Q: What does r²SCAN give for Hf substituting for Ca in Sr5Ca2 [C2/m] (1 in 8)?
A: The substitution energy E_sub is 2.90 eV.

Task: estimate the PBEsol result for a Pt-on-Ir substitution (next to 4 Ir and 4 Ni) in La₂Ir₅Ni₅ [Pmmm, #47] (1 in 10).
Answer: substitution energy E_sub -0.42 eV

Q: What does PBEsol give for an Al-on-Sn substitution in Pd₉NiSn₂ [P4/mmm, #123] (1 in 4) (remark: doubtful)?
A: The substitution energy E_sub is -0.48 eV.

Q: What does OFR2 give for As substituting for Cd in rock-salt CdS [Fm-3m] (1 in 27) (remark: doubtful: it includes the strain energy of another functional's geometry)?
A: The substitution energy E_sub is 1.42 eV.

Q: What does HSE06 give for Mo substituting for Ca in Ca2SnO4 [Pbam] (1 in 8) (remark: doubtful: it includes the strain energy of another functional's geometry)?
A: The substitution energy E_sub is 6.05 eV.

Task: estimate the PET-MAD-S 1.6+D3(BJ) (machine-learned potential) result for Se substituting for P in In4PAs3 [Pm] (1 in 4).
Answer: substitution energy E_sub -0.66 eV

Task: estimate the PBEsol result for an Al-on-Hg substitution in HgZn₃O₄ [Pmn2₁, #31] (1 in 4).
Answer: substitution energy E_sub -5.86 eV

Q: What does r²SCAN give for a Pb-on-In substitution (4-fold site) in SrPt₂In₂ [P1̄, #2] (1 in 12)?
A: The substitution energy E_sub is 0.50 eV.

Task: estimate the AM05 result for a Bi-on-Zr substitution (8-fold site) in Mn5Si3-type Zr₅Si₃ (1 in 20) (remark: doubtful: it includes the strain energy of another functional's geometry).
Answer: substitution energy E_sub 3.09 eV

Task: estimate the PBEsol result for a Gd-on-In substitution in chalcopyrite copper indium selenide (1 in 8).
Answer: substitution energy E_sub -2.16 eV

Task: estimate the r²SCAN result for a Ni-on-Pd substitution (next to 4 Nb and 8 Pd) in ScNbPd₆ [P4/mmm, #123] (1 in 24).
Answer: substitution energy E_sub 0.41 eV

Q: What does r²SCAN+rVV10 give for an As-on-Sb substitution (5-fold site) in La₂PtNi₄Sb₃ [C222, #21] (1 in 9)?
A: The substitution energy E_sub is -0.64 eV.